First-principles data

| Compound | Case | Functional | Remark | Specific resistance added to the clean boundary's [fΩ m²] | Specific resistance [fΩ m²] | Mean electron reflection probability [%] | Landauer conductance per area [×10¹⁵ S/m²] |
|---|---|---|---|---|---|---|---|
| Ag at the Σ3(111)[1-10] symmetric tilt CTB of fcc Rh | replacing Rh, 5.33 solute atoms per nm² | PBEsol + Landauer transport | the same calculation in r2SCAN missed its lab check on pure metals' clean boundaries; may not be converged | 0.232 | 0.310 | 40.6 | 1.310 |
| Σ5 (001) coincidence-site-lattice twist boundary decorated with manganese in body-centred cubic molybdenum | replacing Mo, 1.01 solute atoms per nm² | r²SCAN + Landauer transport | this method missed its lab check on pure metals' clean boundaries; what a magnetic solute adds depends strongly on the functional; the functionals differ on the solute's moment; may not be converged | 0.010 | 1.13 | 58.3 | 0.5156 |
| Mg at the Σ5 [001] symmetric tilt grain boundary with (310) boundary plane in fcc Ir | replacing Ir, 4.28 solute atoms per nm² | PBEsol + spin-orbit coupling + Landauer transport | the same calculation in r2SCAN missed its lab check on pure metals' clean boundaries; the solute changed the boundary's structure; may not be converged | -0.038 | 0.788 | 60.6 | 0.7689 |
| Mo-decorated Σ27 (115)[1-10] STGB in face-centered cubic Cu | replacing Cu, 1.0 solute atoms per nm² | r²SCAN + Landauer transport | this method missed its lab check on pure metals' clean boundaries; may depend on the cell's size; what a magnetic solute adds depends strongly on the functional; the functionals differ on the solute's moment; may not be converged; the boundary changed form in its last relaxation | 0.244 | 0.365 | 29.2 | 0.7997 |